rev-vdW-DF2 gives SrWON2 in P3_1, trigonal an atomic volume of 13 Å^3/atom.